Calculated properties

| Crystal | Space group | System | Theory | Remark | Result | measured |
|---|---|---|---|---|---|---|
| I6 In1 Na2 Y1 | R3 | - | WC | - | calculated energy band gap 2.55 eV | - |
| Cu2 Ge1 Mn1 S2 Te2 | Fmm2 | - | HISS | - | net magnetic moment μ 0.62 μB/atom | - |
| Ag2 Ni3 Sn2 | R$\bar{3}$m | - | r2SCAN | - | E$_{form}$ 0.00 eV atom⁻¹ | - |
| 4H-ZnS | - | at 5 gigapascals | optPBE-vdW | - | calculated smallest valence-to-conduction band gap at the same k-point 2.289 eV | ZnS (4H, P63mc) at ambient pressure: band gap = 3.85 eV |
| F6 Mn1 Ti1 | R$\bar{3}$ | - | PBEsol+DMFT | - | largest persistent d-electron local moment in the paramagnet 4.898 Bohr magnetons; maximum equal-time d-shell moment 4.908 Bohr magnetons | - |
| chalcopyrite AgAlS$_2$ | - | - | PBEsol | - | average ε$_∞$ 6.105; static refractive index n(0) averaged over directions 2.471; optical anisotropy Δn (n$_e$ − n$_o$) -0.067 | refractive index = 2.3 (chalcopyrite) |
| Rb2KWS4 | I-42m | - | r2SCAN+SOC | - | volume per atom 30.9 Å³ per atom | - |
| B4 C1 O4 | I$\bar{4}$ | - | r2SCAN | - | E$_{form}$ -1.88 eV atom⁻¹ | - |
| calcite CaCO3 | R-3c | +0.75% biaxial strain in the (10-10) plane | LDA | - | calculated smallest valence-to-conduction band gap at the same k-point 5.058 eV | - |
| Cd1 K2 S4 Sn1 | I$\bar{4}$ | - | r2SCAN+D3(BJ)-ATM | - | static k value 10.7 | - |
| Ga2Al2PN3 | R3m | - | LDA | - | N(E) within ~0.2 eV of E$_F$ 0.105 states/eV per atom | - |
| rocksalt MgSe | - | -3% biaxial (001) strain at constant perpendicular cell length | GW (G0W0@LDA) | - | calculated smallest valence-to-conduction band gap at the same k-point 3.932 eV | unstrained MgSe (zincblende, F-43m): band gap = 4.0 eV |
| Ba2 Pb1 Zn1 | Fm$\bar{3}$m | - | HSE06 | - | Hill-averaged shear modulus G$_H$ 17.33 GPa; Young's modulus (Voigt–Reuss–Hill average) 41.92 GPa; elastic modulus C$_{11}$ 42.92 GPa; elastic modulus C$_{12}$ 14.63 GPa; elastic modulus C$_{44}$ 19.84 GPa; Poisson's ratio from the Hill-averaged bulk and shear moduli 0.210 | - |
| Au5 Cr1 | Cmmm | biaxially strained by -1.5% in the (001) plane | PBEsol | - | net magnetic moment μ 0.00 μB/atom | - |
| Ba1 Mg1 | Cmcm | - | PBEsol | - | ρ 3.342 g cm⁻³; average nearest-neighbor distance 3.483 Å; length of lattice vector a 4.100 Å; b-axis length 13.84 Å; lattice parameter c 5.663 Å; mean Mg-site bond distance (CN = 2) 3.315 Å | - |
| Hf2Zr3NbN6 | P-62m | - | SCAN | - | E$_{form}$ -1.84 eV atom⁻¹ | - |
| YGa4BN6 | P3m1 | - | PBEsol | - | electron band mass 0.22 mₑ | - |
| InAl2P2As | I-4m2 | - | LDA | - | polycrystalline transverse sound velocity 3.302 km s⁻¹; Θ$_D$ (elastic) 388.9 K | - |
| H6 Ir1 K1 Pb1 | F$\bar{4}$3m | - | TASK | - | electron band mass 0.59 mₑ | - |
| Ca1 Ge1 Se1 Te1 | P2/m | - | rev-vdW-DF2 | - | E$_{form}$ -0.96 eV atom⁻¹ | - |
| TiRuNi2 | P4/mmm | - | PBEsol | - | direction-averaged ρλ 8.200 10⁻¹⁶ Ω m²; resistivity–mean free path product in the basal plane 9.453 10⁻¹⁶ Ω m²; bulk resistivity × MFP, c direction 6.482 10⁻¹⁶ Ω m²; Poisson's ratio from the Hill-averaged bulk and shear moduli 0.305; polycrystalline longitudinal sound velocity 6.410 km s⁻¹; polycrystalline transverse sound velocity 3.397 km s⁻¹ | - |
| Fe1 In1 Mn2 | F$\bar{4}$3m | - | r2SCAN | not the ground state; doubtful | E$_{form}$ 0.16 eV atom⁻¹ | - |
| MnAl | P4/mmm | at 10 GPa | rVV10 | without LO-TO splitting | top zone-centre optical mode 378 cm^-1 | - |
| SnGeS4 | Pc | - | PET-MAD-S 1.6 (machine-learned potential) | - | E$_{form}$ -0.42 eV atom⁻¹ | - |